DFT results

4H-silicon carbide, interstitial Cl atom, 4H phase, 1 × 10^20 cm^-3 of defects with charge +1, ignoring scattering by free carriers, mean over crystal directions / r²SCAN + T-matrix and Boltzmann transport (remark: this method missed its lab check on dopants that give free carriers; the defect's scattering is probably a little low) / lattice thermal conductivity at 200 K: 378 W/(m K) / lattice thermal conductivity at 400 K: 150 W/(m K) / lattice thermal conductivity at 600 K: 100 W/(m K)